Computed values

r²SCAN+rVV10 gives MnGe7As8Te20 (P1, no. 1) (remark: the magnetic order is undecided) a largest atom-resolved magnetic moment of 4.36 μB, a Js of 0.06 T and a FM stabilisation energy against the most favourable competing order of -1 meV per magnetic atom.
r²SCAN+rVV10 predicts that Zn3CdTe4 (P-43m, no. 215) has a density of 5.73 g/cm^3, a formation energy with respect to competing phases of 11 meV atom⁻¹ and an atomization energy per atom of 2.57 eV/atom.
r²SCAN+U+rVV10 gives FeCu2O4 (Imma, no. 74) a net spin moment of 0.0 μ_B/atom.
RPBE predicts that cubic ZrC (100) has a ΔE_C (RPBE) of 2.30 eV.
r²SCAN+rVV10 predicts that CaSn3S4 (Pm) has a formation enthalpy of -1.0 eV/atom.
r²SCAN+rVV10 gives In5Se8 (F-43m, no. 216) (no spin) a formation enthalpy of -0.6 eV/atom.
r²SCAN gives Hf8Mg15AgO32 (001) (Cm, no. 8) a surface energy per unit area of 0.8 J/m2.
derived from HSE06, and from a hydrogen-like model (on r²SCAN's band mass), and from the study of a defect (r²SCAN, against HSE06's band edges) predicts that Br on Se's site in Th2Se5 (Pbcn) has a formation energy of the donor in its ionized state for EF at the bottom of the conduction band of 1.57 eV.
r²SCAN+U predicts that Cs3Cu4MnS8O32 (P1, no. 1) has a net spin moment of 0.2 μ_B/atom.
r²SCAN predicts that Ag4In4TeO32Se7 (10-1) (Cm, no. 8) has a surface energy per unit area of 0.4 J/m2.
r²SCAN+rVV10 predicts that BeHg3S4 (Pmn2_1, no. 31) has a formation enthalpy of -0.4 eV/atom.
HSE06 with spin-orbit coupling gives MgHg3Se4 (P-43m) a HSE06 direct–fundamental gap difference including SOC of 0.00 eV and a decrease in the HSE06 bandgap on including SOC of 0.12 eV.
r²SCAN predicts that Al2CS (I-42d, no. 122) has a K0 of 121 GPa.
r²SCAN predicts that SnSiO3 (P2/c, no. 13) has a net spin moment of 0.0 μ_B/atom.
r²SCAN predicts that Nb5ZrC5 (131) (Cm, no. 8) (remark: on the second side of (131), N next to Zr, H to Nb and Zr) has a ΔE‡_diss from NH3(g) (r²SCAN) of 0.15 eV, a r2SCAN activation energy for dissociation of adsorbed NH3 of 1.15 eV and a r2SCAN transition-state energy for NH3 dissociation of 0.15 eV.
r²SCAN+U gives MnLaSrSbO6 (P2_1, no. 4) a largest atom-resolved magnetic moment of 4.19 μB, a Js of 0.00 T and a FM stabilisation energy against the most favourable competing order of -14 meV per magnetic atom.
r²SCAN+rVV10 predicts that Pb3BaO4 (P-62c, no. 190) has a formation enthalpy of -1.7 eV/atom.
r²SCAN+rVV10 predicts that BiP5 (P-1) has a density of 4.55 g/cm^3 and an atomization energy per atom of 3.35 eV/atom.
r²SCAN+rVV10 predicts that rock-salt HfN has a net spin moment of 0.0 μ_B/atom.
HSE06 predicts that orthorhombic BeSiN2 (Pna21) has a calculated minimum direct band gap of 6.66 eV, a density of 3.26 g/cm^3 and a formation energy with respect to competing phases of -140 meV atom⁻¹. Experimentally, it has a density of 3.24 g/cm³ (298 K, X-ray).
r²SCAN gives Ir2Co (001) (Immm, no. 71) a vacuum work function of 4.7 eV.
r²SCAN+rVV10 gives MoIn31Te16Se32 (Cm, no. 8) a density of 5.08 g/cm^3, a formation energy with respect to competing phases of 42 meV atom⁻¹ and an atomization energy per atom of 3.23 eV/atom.
r²SCAN+rVV10 predicts that SrCaNi (P21/m) has a largest atom-resolved magnetic moment of 0.21 μB, a Js of 0.00 T, an abs(P(EF)) of 0.00 % and a FM stabilisation energy against the most favourable competing order of -6 meV per magnetic atom.
r²SCAN predicts that NbTi2C3 (P-3m1, no. 164) has a density of 5.91 g/cm^3, a formation energy with respect to competing phases of 10 meV atom⁻¹, an atomization energy per atom of 7.33 eV/atom and a D(EF) of 0.26 per eV per atom.
r²SCAN gives Zn5Au3Sr2 (Ibam, no. 72) a rigidity modulus of 16 GPa and a tensile modulus of 45 GPa.
r²SCAN predicts that a Ga interstitial in Zr2YN3 (I4/mmm, no. 139) has a change in total magnetization of the cell upon insertion of one Ga atom of 0.00 μB.
r²SCAN gives InGa3Se4 (P63mc) an electronic dielectric permittivity εel (r2SCAN meta-GGA) of 6.97.
r²SCAN predicts that TiHf2Si2 (201) (P4/mbm, no. 127) (remark: on (201), O next to Hf and Ti, H to Hf and Si) has a r2SCAN activation energy for dissociation of adsorbed H2O of 0.28 eV and a r2SCAN transition-state energy for H2O dissociation of -0.639 eV.
r²SCAN gives Cd(C5H3O2N2)(N3) (P2_1/c, no. 14) a density of 2.35 g/cm^3, a formation energy with respect to competing phases of 274 meV atom⁻¹ and an atomization energy per atom of 4.87 eV/atom.
r²SCAN predicts that Al3Co2 (I4/mmm, no. 139) has a Fermi velocity (RMS average) of 5.06 10⁵ m/s.
r²SCAN+rVV10 gives SrGeTeO6 (P312, no. 149) a calculated minimum direct band gap of 4.23 eV.
r²SCAN predicts that PdCrTi2 (Fm-3m, no. 225) has a net spin moment of 0.0 μ_B/atom.